{"compound": "crocoite (lead chromate)", "method": "r2SCAN+rVV10", "density [g/cm³]": 6.29, "energy above competing phases [meV/atom]": 9, "cohesive energy [eV/atom]": 4.83, "measured": "density = 6.12 g/cm³ (crocoite, artificial), cohesive energy = 2519.2 kJ/mol (298 K)"}
{"compound": "Co4LaRu", "space_group": "Cmmm, no. 65", "system": "(010) facet", "method": "PBEsol", "surface energy [J/m2]": 1.83}
{"compound": "Ca5P3", "space_group": "P63/mcm", "system": "(0001) surface", "method": "r2SCAN+rVV10", "surface energy [J/m2]": 0.77}
{"compound": "La2Ga2O3", "space_group": "P-3m1", "system": "no spin", "method": "r²SCAN", "energy of formation [eV/atom]": -2.40}
{"compound": "Cu6Sn", "space_group": "P63/m, no. 176", "method": "r²SCAN", "volume [Å³/atom]": 12.9}
{"compound": "CaTe4Y2", "space_group": "C2/m, no. 12", "method": "r2SCAN+rVV10", "energy of formation [eV/atom]": -1.75}
{"compound": "NaI", "space_group": "P63/mmc", "method": "HSE06", "theoretical band gap [eV]": 4.61, "measured": "NaI (Fm-3m): band gap = 5.8 eV"}
{"compound": "C6Si2Sn2Ti9", "space_group": "P-3m1, no. 164", "method": "r²SCAN", "energy of formation [eV/atom]": -0.84}
{"compound": "LaO2Zr", "space_group": "P3, no. 143", "method": "r²SCAN", "remark": "the magnetic order is undecided", "largest atomic moment [μB]": 0.07, "magnetisation [T]": 0.02, "size of the spin polarisation at Fermi level [%]": 16}
{"compound": "TiO (titanium monoxide)", "space_group": "Pm-3m, no. 221", "method": "r2SCAN+U", "net moment [μB/atom]": 0.10}
{"compound": "CoMnO4", "space_group": "I41md, no. 109", "method": "r²SCAN", "largest atomic moment [μB]": 2.32, "magnetisation [T]": 0.22, "lead of parallel spins over the best other order [meV per magnetic atom]": -10}
{"compound": "GeSb2Se6", "space_group": "P-1, no. 2", "system": "no spin", "method": "r2SCAN+rVV10", "theoretical least direct gap [eV]": 1.33}